Q: What does PBEsol give for CdGaNO (Pca21)?
A: The B_0 is 144 GPa.

Task: estimate the PBEsol result for TiIrCo6 (P4/mmm).
Answer: D(E) averaged from about 0.4 eV below to about 0.4 eV above E_F 1.445 states/eV per atom, spin polarisation near the Fermi level 4.77 % and maximum spin magnetic moment on a single atom 0.843 μB

Q: What does r2SCAN+rVV10 give for a neutral O vacancy (Vac(O)) (site 2 of 2) in Mg₂VO₃ (Immm) (48-atom supercell)?
A: The total magnetization of the cell is 0.000 μB and the maximum spin magnetic moment on a single atom is 2.275 μB.

Task: estimate the r²SCAN result for neutral interstitial Mn (Mnᵢ) in MnZnF₄ (Pnc2) (24-atom supercell) (remark: not the ground state).
Answer: calculated maximum gap around the Fermi energy 2.610 eV and calculated gap between the highest occupied and lowest unoccupied levels 2.610 eV

Q: What does mBEEF give for HfPd₉Sn₂ (P4/mmm)?
A: The D(E) averaged from about 0.4 eV below to about 0.4 eV above E_F is 0.257 states/eV per atom.

Q: What does TM give for CoRhCu₂Al₄ (Cmm2)?
A: The D(E) averaged from about 0.4 eV below to about 0.4 eV above E_F is 0.142 states/eV per atom.

Q: What does r²SCAN give for the AuAg₅ (110) surface (P4/mmm) (d_slab = 8.1 Å)?
A: The mean nearest-neighbor separation is 2.858 Å, the separation of the film's two opposite outermost atomic planes is 6.104 Å and the minimum distance between any two atoms is 2.845 Å.

Q: What does HSE06 give for the HfTiTa₂Ge₂ (100) surface (I4mm) (d_slab = 3.8 Å)?
A: The D(E) averaged from about 0.2 eV below to about 0.2 eV above E_F is 0.890 states/eV per atom.